* N on O's site near the interface of SiO2 on Si3N4, 5.2 Å into the amorphous SiO2 from interface 2, at a site bonded to 2 Si: TASK (remark: one site in one model; shallow levels aren't counted) stable charge state q at EF = EV (amorphous Si3N4) 0.00 e, stable charge q with the Fermi energy at the amorphous Si3N4 conduction-band edge -1 e